DFT results

crystal	space group	case	theory	remark	electron work function [eV]
Pt4CuGa	C2/m	(100) surface, 5.5 Å thick film	optPBE-vdW	-	5.76
Mo4S5Se2Te	-	V_{Mo}⁰ (next to 5 S and 1 Te) in a sheet, 36-atom simulation cell	r2SCAN	doubtful	5.14
PtSe	P4_2/m	(110) surface, 11.9 Å thick film	LDA	-	5.08
Hf4AlC2Se	P-6m2	(11-20) surface, 5.0 Å film	LDA	-	3.66